Relaxed structures from a DFT study of Ti substituting for Ni at the coincidence interface of NiAl(110) with bcc Ta(110)

They can include metastable forms and reference structures, such as a clean host or a free molecule. Learned potentials proposed many of the starting structures, and made any amorphous part.

A periodic cell (Al48Ni47Ta36Ti), relaxed in r2SCAN with the first 21 atoms held:
132
Lattice="8.5906 0 0 2.8635 8.0993 0 1.9081 0.719 25.8135" pbc="T T T"
Ta 4.364 1.773 21.035
Ta 7.228 1.773 21.035
Ta 10.091 1.773 21.035
Ta 4.667 7.039 21.037
Ta 7.531 7.039 21.037
Ta 10.395 7.039 21.037
Ta 3.089 4.404 21.104
Ta 5.953 4.404 21.104
Ta 8.816 4.404 21.104
Ni 4.522 8.462 23.332
Ni 7.386 8.462 23.332
Ni 10.249 8.462 23.332
Al 3.049 2.422 23.39
Al 5.913 2.422 23.39
Al 8.776 2.422 23.39
Ni 4.52 4.415 23.36
Ni 7.384 4.415 23.36
Ni 10.247 4.415 23.36
Al 5.99 6.406 23.39
Al 8.854 6.406 23.39
Al 11.718 6.406 23.39
Al 1.179 1.679 1.604
Al 4.04 1.679 1.604
Al 6.905 1.679 1.603
Ni 2.612 3.704 1.609
Ni 5.475 3.704 1.608
Ni 8.34 3.703 1.609
Al 4.047 5.729 1.607
Al 6.911 5.729 1.608
Al 9.774 5.729 1.608
Ni 5.476 7.754 1.6
Ni 8.339 7.755 1.6
Ni 11.204 7.753 1.598
Ni 2.612 1.68 3.63
Ni 5.476 1.678 3.623
Ni 8.339 1.683 3.622
Al 4.044 3.709 3.627
Al 6.907 3.71 3.628
Al 9.772 3.711 3.627
Ni 2.614 5.739 3.63
Ni 5.475 5.735 3.63
Ni 8.34 5.737 3.633
Al 4.044 7.758 3.622
Al 6.907 7.756 3.621
Al 9.773 7.758 3.622
Al 1.18 1.689 5.646
Al 4.045 1.689 5.646
Al 6.908 1.689 5.643
Ni 2.612 3.711 5.647
Ni 5.473 3.71 5.647
Ni 8.342 3.712 5.646
Ni 5.477 7.765 5.639
Ni 8.338 7.765 5.638
Ni 11.206 7.767 5.639
Al 4.045 5.738 5.657
Al 6.906 5.738 5.655
Al 9.773 5.739 5.655
Ni 2.613 1.693 7.661
Ni 5.476 1.694 7.662
Ni 8.34 1.693 7.663
Al 4.039 3.722 7.672
Al 6.906 3.72 7.664
Al 9.771 3.72 7.673
Ni 2.609 5.732 7.691
Ni 8.339 5.744 7.682
Ni 5.48 5.754 7.691
Al 4.049 7.764 7.669
Al 6.908 7.767 7.669
Al 9.774 7.766 7.661
Al 4.064 1.7 9.666
Al 6.908 1.698 9.686
Al 9.751 1.694 9.668
Ni 2.603 3.692 9.734
Ni 5.472 3.714 9.685
Ni 8.326 3.706 9.689
Al 4.045 5.749 9.696
Al 9.769 5.746 9.698
Al 6.911 5.751 9.698
Ni 5.488 7.804 9.732
Ni 8.354 7.79 9.685
Ni 11.206 7.782 9.684
Ni 5.482 1.709 11.729
Ni 8.332 1.698 11.731
Al 6.861 3.751 11.706
Al 9.673 3.819 11.75
Al 4.044 3.866 11.722
Al 4.045 7.645 11.721
Al 7.008 7.687 11.75
Al 9.818 7.754 11.707
Ni 5.521 5.749 11.759
Ni 8.339 5.752 11.751
Ni 11.159 5.759 11.758
Ti 2.615 1.706 12.002
Ta 6.925 5.681 14.03
Ta 4.042 5.762 14.04
Ta 9.754 5.843 14.031
Ta 5.235 3.086 14.059
Ta 8.127 3.098 14.072
Ta 2.385 3.245 14.138
Ta 5.706 8.265 14.141
Ta 8.556 8.421 14.074
Ta 11.448 8.432 14.063
Ta 4.072 1.697 16.402
Ta 6.925 1.706 16.382
Ta 9.777 1.71 16.403
Ta 3.111 4.426 16.433
Ta 5.976 4.401 16.42
Ta 8.833 4.428 16.416
Ta 4.96 7.093 16.443
Ta 7.828 7.093 16.428
Ta 10.686 7.117 16.428
Ta 5.041 3.07 18.7
Ta 7.901 3.074 18.699
Ta 10.765 3.073 18.7
Ta 4.009 5.739 18.716
Ta 6.873 5.736 18.708
Ta 9.738 5.745 18.707
Ta 5.942 8.46 18.746
Ta 8.805 8.458 18.745
Ta 11.665 8.463 18.746
Ni 4.511 2.371 25.397
Ni 7.374 2.372 25.397
Ni 10.238 2.37 25.397
Al 5.952 4.419 25.4
Al 8.816 4.418 25.4
Al 11.679 4.418 25.4
Ni 4.53 6.466 25.399
Ni 7.395 6.466 25.398
Ni 10.257 6.466 25.399
Al 5.953 8.468 25.379
Al 8.816 8.468 25.38
Al 11.679 8.468 25.379

A periodic cell (Al48Ni47Ta36Ti), relaxed in r2SCAN with the first 21 atoms held:
132
Lattice="8.5906 0 0 2.8635 8.0993 0 1.9081 0.719 25.8135" pbc="T T T"
Ta 4.364 1.773 21.035
Ta 7.228 1.773 21.035
Ta 10.091 1.773 21.035
Ta 4.667 7.039 21.037
Ta 7.531 7.039 21.037
Ta 10.395 7.039 21.037
Ta 3.089 4.404 21.104
Ta 5.953 4.404 21.104
Ta 8.816 4.404 21.104
Ni 4.522 8.462 23.332
Ni 7.386 8.462 23.332
Ni 10.249 8.462 23.332
Al 3.049 2.422 23.39
Al 5.913 2.422 23.39
Al 8.776 2.422 23.39
Ni 4.52 4.415 23.36
Ni 7.384 4.415 23.36
Ni 10.247 4.415 23.36
Al 5.99 6.406 23.39
Al 8.854 6.406 23.39
Al 11.718 6.406 23.39
Al 1.178 1.673 1.609
Al 4.042 1.673 1.611
Al 6.904 1.673 1.611
Ni 2.612 3.697 1.607
Ni 5.476 3.7 1.609
Ni 8.339 3.698 1.607
Al 4.045 5.723 1.6
Al 6.91 5.723 1.599
Al 9.776 5.723 1.6
Ni 5.476 7.747 1.598
Ni 8.339 7.745 1.6
Ni 11.203 7.748 1.598
Ni 2.609 1.667 3.64
Ni 5.475 1.672 3.644
Ni 8.341 1.675 3.64
Al 4.04 3.697 3.627
Al 6.908 3.699 3.626
Al 9.773 3.7 3.625
Ni 2.612 5.729 3.622
Ni 5.474 5.725 3.613
Ni 8.341 5.732 3.613
Al 4.041 7.75 3.62
Al 6.907 7.751 3.621
Al 9.774 7.753 3.622
Ni 5.47 3.697 5.644
Ni 8.347 3.705 5.638
Al 4.04 5.725 5.641
Al 6.908 5.727 5.629
Al 9.774 5.729 5.64
Ni 5.468 7.751 5.632
Ni 8.344 7.758 5.638
Ni 11.205 7.756 5.647
Al 1.18 1.678 5.665
Al 4.039 1.677 5.661
Al 6.911 1.679 5.661
Ni 2.609 3.698 5.652
Ni 5.48 5.723 7.635
Ni 8.335 5.736 7.636
Ni 2.606 1.693 7.705
Ni 5.475 1.68 7.685
Ni 8.344 1.666 7.706
Al 4.035 3.701 7.674
Al 6.912 3.7 7.65
Al 9.767 3.703 7.676
Ni 2.611 5.73 7.666
Al 4.046 7.755 7.676
Al 6.902 7.759 7.651
Al 9.778 7.757 7.676
Al 4.101 5.727 9.643
Al 9.714 5.735 9.647
Al 4.042 1.69 9.71
Al 6.905 1.671 9.709
Al 9.77 1.681 9.723
Ni 5.504 3.67 9.663
Ni 8.307 3.671 9.681
Al 6.907 5.732 9.673
Ni 5.503 7.79 9.683
Ni 8.31 7.792 9.667
Ni 2.588 3.714 9.764
Ni 11.226 7.748 9.775
Al 4.114 3.668 11.677
Al 6.859 3.731 11.73
Al 9.616 3.67 11.728
Ni 5.514 5.737 11.715
Ni 8.296 5.725 11.719
Al 6.955 7.743 11.737
Al 4.205 7.803 11.74
Al 9.696 7.799 11.692
Ni 2.63 1.728 11.782
Ni 5.475 1.689 11.79
Ni 8.312 1.655 11.777
Ti 11.207 5.736 11.862
Ta 6.905 5.766 14.004
Ta 5.26 3.113 14.111
Ta 8.116 3.054 14.11
Ta 2.412 3.204 14.069
Ta 4.083 5.775 14.067
Ta 9.727 5.763 14.064
Ta 11.407 8.327 14.068
Ta 8.558 8.427 14.118
Ta 5.708 8.479 14.115
Ta 4.068 1.714 16.399
Ta 6.922 1.706 16.401
Ta 9.786 1.708 16.371
Ta 3.116 4.419 16.439
Ta 5.984 4.427 16.422
Ta 8.842 4.421 16.416
Ta 4.959 7.107 16.427
Ta 7.819 7.101 16.433
Ta 10.683 7.108 16.445
Ta 5.042 3.074 18.708
Ta 7.91 3.072 18.702
Ta 10.767 3.07 18.7
Ta 4.011 5.741 18.708
Ta 6.873 5.741 18.701
Ta 9.735 5.74 18.709
Ta 5.938 8.463 18.748
Ta 11.67 8.464 18.745
Ta 8.803 8.463 18.756
Ni 4.511 2.368 25.4
Ni 7.374 2.367 25.402
Ni 10.236 2.368 25.4
Al 5.952 4.414 25.4
Al 8.815 4.414 25.4
Al 11.679 4.414 25.399
Ni 4.53 6.463 25.393
Ni 7.394 6.464 25.395
Ni 10.258 6.462 25.395
Al 5.952 8.466 25.379
Al 8.817 8.466 25.379
Al 11.68 8.466 25.379

A periodic cell (Al48Ni47Ta36Ti), relaxed in r2SCAN with the first 21 atoms held:
132
Lattice="8.5906 0 0 2.8635 8.0993 0 1.9081 0.719 25.8135" pbc="T T T"
Ta 4.364 1.773 21.035
Ta 7.228 1.773 21.035
Ta 10.091 1.773 21.035
Ta 4.667 7.039 21.037
Ta 7.531 7.039 21.037
Ta 10.395 7.039 21.037
Ta 3.089 4.404 21.104
Ta 5.953 4.404 21.104
Ta 8.816 4.404 21.104
Ni 4.522 8.462 23.332
Ni 7.386 8.462 23.332
Ni 10.249 8.462 23.332
Al 3.049 2.422 23.39
Al 5.913 2.422 23.39
Al 8.776 2.422 23.39
Ni 4.52 4.415 23.36
Ni 7.384 4.415 23.36
Ni 10.247 4.415 23.36
Al 5.99 6.406 23.39
Al 8.854 6.406 23.39
Al 11.718 6.406 23.39
Al 1.176 1.663 1.607
Al 4.04 1.664 1.606
Al 6.906 1.666 1.608
Ni 2.609 3.682 1.61
Ni 5.474 3.688 1.615
Ni 8.342 3.691 1.61
Al 4.043 5.709 1.6
Al 6.911 5.71 1.598
Al 9.776 5.712 1.6
Ni 5.473 7.732 1.58
Ni 8.341 7.74 1.58
Ni 11.202 7.737 1.596
Ni 2.609 1.654 3.627
Ni 5.475 1.659 3.631
Ni 8.339 1.653 3.637
Al 4.038 3.684 3.634
Al 6.909 3.683 3.632
Al 9.771 3.683 3.637
Ni 2.61 5.714 3.621
Ni 5.471 5.71 3.612
Ni 8.344 5.712 3.61
Al 4.044 7.734 3.611
Al 6.908 7.734 3.593
Al 9.768 7.735 3.611
Al 4.044 5.704 5.64
Al 6.91 5.698 5.623
Al 9.764 5.701 5.641
Ni 5.497 7.731 5.602
Ni 8.316 7.736 5.606
Ni 11.201 7.733 5.625
Al 1.184 1.664 5.655
Al 4.038 1.667 5.651
Al 6.904 1.66 5.655
Ni 2.611 3.702 5.682
Ni 5.476 3.68 5.659
Ni 8.335 3.661 5.675
Ni 5.513 5.696 7.641
Al 4.13 7.73 7.576
Al 9.685 7.728 7.582
Ni 8.343 1.609 7.734
Ni 2.623 1.675 7.69
Ni 5.455 1.667 7.685
Al 4.042 3.694 7.679
Al 6.903 3.664 7.682
Al 9.765 3.683 7.681
Ni 8.301 5.686 7.651
Ni 2.608 5.761 7.71
Al 6.907 7.739 7.67
Al 4.042 1.681 9.739
Ni 2.629 3.704 9.72
Ni 5.464 3.674 9.724
Ni 8.306 3.655 9.717
Al 4.141 5.65 9.698
Al 9.677 5.631 9.699
Al 6.904 5.721 9.71
Ti 11.214 7.737 9.704
Ni 5.476 7.786 9.719
Ni 8.349 7.761 9.724
Al 6.825 1.731 9.761
Al 1.255 1.76 9.758
Al 6.874 3.729 11.748
Ni 11.197 5.795 11.696
Ni 2.639 1.726 11.824
Ni 5.423 1.714 11.83
Ni 8.346 1.668 11.756
Al 4.003 3.777 11.755
Al 9.732 3.753 11.75
Ni 5.5 5.725 11.776
Ni 8.316 5.726 11.774
Al 4.168 7.747 11.835
Al 6.941 7.739 11.76
Al 9.725 7.752 11.838
Ta 4.034 5.774 14.03
Ta 6.904 5.778 14.026
Ta 9.771 5.777 14.026
Ta 5.339 3.145 14.1
Ta 8.207 3.148 14.096
Ta 2.478 3.157 14.091
Ta 5.63 8.423 14.129
Ta 8.471 8.419 14.141
Ta 11.342 8.421 14.094
Ta 4.067 1.723 16.404
Ta 6.933 1.722 16.398
Ta 9.792 1.717 16.389
Ta 3.124 4.441 16.429
Ta 5.988 4.44 16.427
Ta 8.854 4.436 16.426
Ta 4.946 7.104 16.441
Ta 7.811 7.101 16.448
Ta 10.676 7.111 16.436
Ta 5.049 3.078 18.705
Ta 7.912 3.077 18.702
Ta 10.774 3.076 18.701
Ta 4.009 5.746 18.711
Ta 6.874 5.744 18.713
Ta 9.737 5.747 18.712
Ta 11.66 8.467 18.749
Ta 5.934 8.466 18.752
Ta 8.798 8.467 18.753
Ni 4.51 2.364 25.399
Ni 7.374 2.362 25.4
Ni 10.237 2.365 25.401
Al 5.952 4.411 25.401
Al 8.814 4.411 25.401
Al 11.679 4.41 25.399
Ni 4.53 6.459 25.396
Ni 7.393 6.461 25.395
Ni 10.258 6.459 25.394
Al 5.95 8.462 25.374
Al 8.816 8.462 25.371
Al 11.682 8.462 25.374

A periodic cell (Al48Ni47Ta36Ti), relaxed in r2SCAN with the first 21 atoms held:
132
Lattice="8.5906 0 0 2.8635 8.0993 0 1.9081 0.719 25.8135" pbc="T T T"
Ta 4.364 1.773 21.035
Ta 7.228 1.773 21.035
Ta 10.091 1.773 21.035
Ta 4.667 7.039 21.037
Ta 7.531 7.039 21.037
Ta 10.395 7.039 21.037
Ta 3.089 4.404 21.104
Ta 5.953 4.404 21.104
Ta 8.816 4.404 21.104
Ni 4.522 8.462 23.332
Ni 7.386 8.462 23.332
Ni 10.249 8.462 23.332
Al 3.049 2.422 23.39
Al 5.913 2.422 23.39
Al 8.776 2.422 23.39
Ni 4.52 4.415 23.36
Ni 7.384 4.415 23.36
Ni 10.247 4.415 23.36
Al 5.99 6.406 23.39
Al 8.854 6.406 23.39
Al 11.718 6.406 23.39
Al 1.18 1.69 1.606
Al 4.04 1.687 1.607
Al 6.907 1.688 1.606
Ni 2.613 3.715 1.605
Ni 5.474 3.711 1.589
Ni 8.343 3.722 1.587
Al 4.045 5.739 1.601
Al 6.91 5.741 1.599
Al 9.779 5.742 1.601
Ni 5.474 7.76 1.6
Ni 8.341 7.763 1.605
Ni 11.207 7.768 1.601
Ni 2.611 1.697 3.635
Ni 5.476 1.692 3.63
Ni 8.343 1.697 3.627
Al 4.047 3.723 3.617
Al 6.908 3.724 3.598
Al 9.772 3.724 3.616
Ni 2.616 5.751 3.623
Ni 5.473 5.754 3.612
Ni 8.344 5.757 3.613
Al 4.045 7.775 3.632
Al 6.906 7.775 3.627
Al 9.777 7.774 3.629
Al 6.914 1.699 5.648
Ni 2.614 3.733 5.632
Ni 5.501 3.729 5.613
Ni 8.317 3.735 5.609
Al 4.051 5.763 5.644
Al 6.906 5.767 5.628
Al 9.772 5.761 5.642
Al 1.177 1.703 5.654
Al 4.048 1.707 5.654
Ni 5.48 7.804 5.669
Ni 8.341 7.784 5.652
Ni 11.204 7.762 5.674
Al 4.13 3.741 7.582
Al 9.685 3.739 7.578
Ni 8.307 5.776 7.647
Ni 5.502 1.707 7.679
Ni 8.324 1.698 7.686
Ni 2.609 1.766 7.729
Al 6.908 3.737 7.673
Ni 2.618 5.712 7.717
Ni 5.509 5.785 7.657
Al 4.05 7.793 7.678
Al 6.913 7.81 7.679
Al 9.774 7.78 7.676
Al 6.908 1.714 9.739
Ni 5.465 3.734 9.726
Ni 8.34 3.709 9.721
Ti 2.602 3.762 9.703
Al 6.912 5.775 9.713
Al 9.675 5.848 9.707
Al 4.14 5.866 9.709
Ni 5.51 7.841 9.715
Ni 8.351 7.823 9.721
Ni 11.187 7.793 9.717
Al 9.697 1.636 9.751
Al 4.123 1.666 9.753
Ni 11.21 5.719 11.7
Al 6.944 7.784 11.748
Ni 2.601 1.745 11.752
Ni 5.519 1.702 11.826
Ni 8.313 1.691 11.821
Al 4.092 3.765 11.837
Al 6.877 3.771 11.759
Al 9.652 3.77 11.833
Ni 5.506 5.787 11.782
Ni 8.315 5.786 11.783
Al 9.814 7.738 11.755
Al 4.085 7.759 11.751
Ta 4.043 5.755 14.028
Ta 6.912 5.754 14.029
Ta 9.782 5.758 14.031
Ta 2.486 3.1 14.089
Ta 5.356 3.109 14.137
Ta 8.198 3.106 14.126
Ta 5.619 8.375 14.1
Ta 8.487 8.382 14.103
Ta 11.348 8.373 14.095
Ta 4.056 1.694 16.396
Ta 6.923 1.692 16.403
Ta 9.788 1.697 16.388
Ta 3.124 4.415 16.425
Ta 5.99 4.425 16.439
Ta 8.854 4.423 16.431
Ta 4.947 7.089 16.436
Ta 7.814 7.087 16.439
Ta 10.677 7.085 16.439
Ta 5.044 3.069 18.704
Ta 7.909 3.069 18.704
Ta 10.773 3.069 18.701
Ta 4.009 5.736 18.712
Ta 6.872 5.738 18.714
Ta 9.737 5.736 18.711
Ta 5.93 8.457 18.749
Ta 11.659 8.459 18.748
Ta 8.795 8.457 18.752
Ni 4.511 2.372 25.4
Ni 7.374 2.376 25.401
Ni 10.239 2.375 25.398
Al 5.949 4.421 25.395
Al 8.816 4.422 25.392
Al 11.683 4.422 25.395
Ni 4.531 6.472 25.396
Ni 7.394 6.47 25.395
Ni 10.259 6.468 25.397
Al 5.953 8.473 25.378
Al 8.817 8.472 25.38
Al 11.68 8.474 25.38

A periodic cell (Al48Ni47Ta36Ti, net moment 1.5 μB), relaxed in r2SCAN with the first 21 atoms held:
132
Lattice="8.5906 0 0 2.8635 8.0993 0 1.9081 0.719 25.8135" pbc="T T T"
Ta 4.364 1.773 21.035
Ta 7.228 1.773 21.035
Ta 10.091 1.773 21.035
Ta 4.667 7.039 21.037
Ta 7.531 7.039 21.037
Ta 10.395 7.039 21.037
Ta 3.089 4.404 21.104
Ta 5.953 4.404 21.104
Ta 8.816 4.404 21.104
Ni 4.522 8.462 23.332
Ni 7.386 8.462 23.332
Ni 10.249 8.462 23.332
Al 3.049 2.422 23.39
Al 5.913 2.422 23.39
Al 8.776 2.422 23.39
Ni 4.52 4.415 23.36
Ni 7.384 4.415 23.36
Ni 10.247 4.415 23.36
Al 5.99 6.406 23.39
Al 8.854 6.406 23.39
Al 11.718 6.406 23.39
Al 1.176 1.665 1.607
Al 4.04 1.666 1.605
Al 6.906 1.668 1.607
Ni 2.609 3.684 1.61
Ni 5.475 3.689 1.614
Ni 8.342 3.693 1.61
Al 4.043 5.711 1.601
Al 6.911 5.712 1.599
Al 9.775 5.713 1.601
Ni 5.473 7.734 1.58
Ni 8.341 7.742 1.58
Ni 11.202 7.739 1.595
Ni 2.61 1.658 3.627
Ni 5.474 1.663 3.63
Ni 8.34 1.656 3.636
Al 4.039 3.688 3.633
Al 6.909 3.686 3.632
Al 9.771 3.686 3.637
Ni 2.61 5.717 3.622
Ni 5.472 5.713 3.614
Ni 8.343 5.714 3.613
Al 4.044 7.737 3.61
Al 6.907 7.737 3.593
Al 9.768 7.738 3.611
Al 4.038 1.672 5.649
Al 4.045 5.709 5.641
Al 6.91 5.702 5.627
Al 9.763 5.706 5.642
Ni 5.497 7.736 5.603
Ni 8.316 7.741 5.606
Ni 11.201 7.738 5.625
Al 1.185 1.668 5.653
Al 6.903 1.663 5.653
Ni 2.612 3.707 5.682
Ni 5.475 3.684 5.659
Ni 8.335 3.664 5.676
Ni 5.509 5.701 7.647
Al 4.125 7.734 7.582
Al 9.691 7.732 7.585
Ni 8.342 1.626 7.718
Ni 2.624 1.677 7.686
Ni 5.455 1.67 7.682
Al 4.043 3.696 7.68
Al 6.901 3.67 7.681
Al 9.766 3.686 7.681
Ni 8.305 5.69 7.656
Ni 2.608 5.752 7.701
Al 6.908 7.74 7.668
Al 4.042 1.677 9.738
Ni 2.627 3.699 9.72
Ni 5.463 3.671 9.724
Ni 8.309 3.651 9.715
Al 4.134 5.65 9.703
Al 9.684 5.633 9.704
Al 6.905 5.714 9.713
Ti 11.214 7.739 9.708
Ni 5.489 7.777 9.716
Ni 8.338 7.756 9.72
Al 6.827 1.726 9.755
Al 1.254 1.752 9.753
Al 6.875 3.72 11.746
Al 9.73 3.742 11.748
Ni 11.197 5.772 11.721
Ni 2.639 1.717 11.82
Ni 5.428 1.705 11.828
Ni 8.344 1.663 11.763
Al 4.004 3.765 11.752
Ni 5.5 5.713 11.78
Ni 8.316 5.714 11.779
Al 4.168 7.734 11.832
Al 6.942 7.73 11.759
Al 9.727 7.739 11.834
Ta 4.034 5.771 14.033
Ta 6.902 5.776 14.028
Ta 9.768 5.774 14.03
Ta 5.338 3.143 14.099
Ta 8.205 3.148 14.098
Ta 2.476 3.157 14.09
Ta 5.632 8.423 14.127
Ta 8.473 8.418 14.138
Ta 11.344 8.419 14.092
Ta 4.068 1.721 16.403
Ta 6.934 1.719 16.398
Ta 9.793 1.714 16.388
Ta 3.126 4.437 16.43
Ta 5.989 4.437 16.428
Ta 8.855 4.433 16.428
Ta 4.949 7.102 16.44
Ta 7.814 7.099 16.446
Ta 10.679 7.108 16.435
Ta 5.05 3.076 18.704
Ta 7.914 3.075 18.702
Ta 10.776 3.073 18.701
Ta 4.012 5.744 18.711
Ta 6.876 5.742 18.713
Ta 9.74 5.745 18.712
Ta 11.662 8.465 18.748
Ta 5.935 8.463 18.751
Ta 8.8 8.465 18.752
Ni 4.51 2.365 25.398
Ni 7.374 2.363 25.399
Ni 10.237 2.365 25.401
Al 5.952 4.411 25.401
Al 8.815 4.411 25.401
Al 11.679 4.411 25.399
Ni 4.529 6.46 25.396
Ni 7.393 6.461 25.395
Ni 10.258 6.46 25.394
Al 5.95 8.462 25.374
Al 8.816 8.462 25.372
Al 11.682 8.463 25.374

A periodic cell (Al48Ni47Ta36Ti, net moment 1.5 μB), relaxed in r2SCAN with the first 21 atoms held:
132
Lattice="8.5906 0 0 2.8635 8.0993 0 1.9081 0.719 25.8135" pbc="T T T"
Ta 4.364 1.773 21.035
Ta 7.228 1.773 21.035
Ta 10.091 1.773 21.035
Ta 4.667 7.039 21.037
Ta 7.531 7.039 21.037
Ta 10.395 7.039 21.037
Ta 3.089 4.404 21.104
Ta 5.953 4.404 21.104
Ta 8.816 4.404 21.104
Ni 4.522 8.462 23.332
Ni 7.386 8.462 23.332
Ni 10.249 8.462 23.332
Al 3.049 2.422 23.39
Al 5.913 2.422 23.39
Al 8.776 2.422 23.39
Ni 4.52 4.415 23.36
Ni 7.384 4.415 23.36
Ni 10.247 4.415 23.36
Al 5.99 6.406 23.39
Al 8.854 6.406 23.39
Al 11.718 6.406 23.39
Al 1.18 1.691 1.607
Al 4.04 1.688 1.607
Al 6.907 1.69 1.606
Ni 2.613 3.716 1.604
Ni 5.474 3.712 1.589
Ni 8.343 3.723 1.587
Al 4.046 5.741 1.601
Al 6.91 5.742 1.599
Al 9.779 5.744 1.601
Ni 5.473 7.761 1.6
Ni 8.341 7.764 1.605
Ni 11.207 7.769 1.601
Ni 2.611 1.699 3.635
Ni 5.477 1.694 3.629
Ni 8.342 1.697 3.628
Al 4.047 3.725 3.616
Al 6.909 3.725 3.598
Al 9.771 3.726 3.616
Ni 2.616 5.753 3.623
Ni 5.474 5.757 3.614
Ni 8.343 5.758 3.614
Al 4.045 7.776 3.632
Al 6.906 7.777 3.627
Al 9.776 7.775 3.628
Al 6.913 1.701 5.648
Ni 2.613 3.735 5.633
Ni 5.501 3.731 5.614
Ni 8.318 3.736 5.61
Al 4.053 5.765 5.643
Al 6.906 5.769 5.63
Al 9.77 5.762 5.641
Al 1.176 1.706 5.653
Al 4.048 1.71 5.653
Ni 5.48 7.807 5.669
Ni 8.341 7.787 5.652
Ni 11.204 7.764 5.674
Al 4.125 3.746 7.587
Al 9.69 3.744 7.585
Ni 5.5 1.712 7.679
Ni 8.325 1.703 7.685
Ni 2.61 1.757 7.717
Al 6.908 3.742 7.67
Ni 2.618 5.731 7.702
Ni 5.508 5.789 7.659
Ni 8.308 5.779 7.65
Al 4.049 7.796 7.679
Al 6.914 7.811 7.68
Al 9.772 7.784 7.677
Al 6.908 1.716 9.739
Ni 5.478 3.737 9.721
Ni 8.325 3.716 9.718
Ti 2.602 3.756 9.706
Al 6.911 5.781 9.715
Al 9.682 5.844 9.708
Al 4.133 5.861 9.71
Ni 5.506 7.842 9.715
Ni 8.351 7.823 9.722
Ni 11.189 7.795 9.718
Al 9.697 1.643 9.751
Al 4.122 1.668 9.752
Ni 11.21 5.732 11.721
Al 4.087 7.762 11.75
Al 6.943 7.784 11.748
Ni 2.603 1.742 11.763
Ni 5.516 1.703 11.826
Ni 8.312 1.692 11.821
Al 4.09 3.769 11.831
Al 6.875 3.774 11.758
Al 9.652 3.773 11.828
Ni 5.504 5.79 11.783
Ni 8.316 5.79 11.784
Al 9.812 7.742 11.753
Ta 4.045 5.754 14.031
Ta 6.912 5.753 14.03
Ta 9.78 5.758 14.033
Ta 2.485 3.101 14.087
Ta 5.355 3.107 14.134
Ta 8.197 3.104 14.124
Ta 5.62 8.373 14.102
Ta 8.487 8.381 14.103
Ta 11.349 8.369 14.094
Ta 4.056 1.694 16.396
Ta 6.923 1.692 16.401
Ta 9.787 1.698 16.387
Ta 3.122 4.415 16.424
Ta 5.988 4.425 16.438
Ta 8.852 4.423 16.43
Ta 4.947 7.089 16.438
Ta 7.813 7.087 16.439
Ta 10.676 7.085 16.439
Ta 5.043 3.07 18.704
Ta 7.907 3.07 18.703
Ta 10.772 3.07 18.701
Ta 4.007 5.736 18.712
Ta 6.871 5.738 18.714
Ta 9.735 5.737 18.711
Ta 5.93 8.458 18.749
Ta 11.658 8.46 18.748
Ta 8.795 8.458 18.752
Ni 4.511 2.373 25.4
Ni 7.374 2.376 25.4
Ni 10.239 2.376 25.398
Al 5.95 4.422 25.395
Al 8.816 4.423 25.393
Al 11.683 4.423 25.395
Ni 4.531 6.472 25.396
Ni 7.394 6.47 25.395
Ni 10.259 6.469 25.397
Al 5.953 8.473 25.379
Al 8.817 8.473 25.38
Al 11.68 8.474 25.381
